DFT results

r²SCAN predicts that an O atom (bonded to 1 Ga and 2 Zn; 3.25 Å from the defect) at interstitial H (charge +1; as a hydroxyl; nearest metals Ga at 2.4 Å, Zn at 2.5 Å, Ga at 2.7 Å, Ga at 3.4 Å and Zn at 3.5 Å) in low-density amorphous structure of InGaZnO4 at 5.24 grams per cubic centimetre (remark: not checked against measurements; a learned potential made the glass; without the cell's charged background, about 0.2 eV higher per unit of positive charge; with the core hole its sign may differ) has a ΔEB(O 1s, initial state) with respect to the pristine-film O average of 0.03 eV and an initial-state ΔBE(O 1s) vs. the same atom without the defect of -0.01 eV. HSE06 on r2SCAN+rVV10 geometries gives wurtzite GaN co-doped with Li (4.17% of cation sites) and Zr (8.33% of cation sites) (stress-free, Ga42Zr4Li2N48 SQS supercell, one configuration) (remark: this method missed its lab check) a calculated energy band gap (counting any defect levels) of 2.82 eV. HSE06-D3(BJ)//r2SCAN+rVV10 gives the reaction OMe* + aniline → NHPh* + MeOH on (101) surface of α-cristobalite SiO2 at a coverage of 4.9 OCH3 nm⁻² (1.63 nm² of surface per supercell) (remark: not checked against measurements) a reaction energy from the separated reactants to the adsorbed products of -0.17 eV, an overall energy change of reaction from isolated reactants to isolated products of 0.15 eV and a gaseous product desorption energy of 0.32 eV. r²SCAN gives Mo (remark: not checked against measurements) a PDOS_Mo-s(EF)/ΣPDOS(EF) of 6 %, a PDOS_Mo-p(EF)/ΣPDOS(EF) of 7 % and a Mo d-state weight in the summed PDOS at EF of 87 %.